crystal; symmetry; method; DOS within ~0.2 eV of EF [states/eV per atom]; average electron speed at the Fermi level [10⁵ m/s]
Mo; Im-3m; WC; 0.634; 7.746